Compound  Space group  System  Method  B0 [GPa]
orthorhombic AlIn2N2P  Imm2  -  PBEsol  117
orthorhombic ordered Hg0.75Zn0.25S  Amm2  constrained to the Hg3ZnSe4 lattice  Stillinger-Weber (force field)  50
tetragonal IrCu4Ag4  I4/mmm  -  PBEsol  159
monoclinic CsAlSe2  C2/c  -  SevenNet-l3i5 (machine-learned potential)  10
Ta5Cr4Mo  P4/mmm  -  PBEsol  238
rhombohedral Y5Mn3Sb8  R-3m  -  MACE-MPA-0 (machine-learned potential)  45
HfPtSi  P-62m  on the lattice of TiPtSi  PBEsol  292
cubic Ti3Pb  Pm-3m  -  EAM (force field)  107
orthorhombic IrNi3Cu4  Cmm2  -  PBEsol  213
trigonal Co4Pt3Ni3  P3m1  -  EAM (force field)  187
trigonal Cd2Hg4Se3Te3  P3m1  -  Stillinger-Weber (force field)  47
tetragonal Ni3Cd  I4/mmm  -  PBEsol  173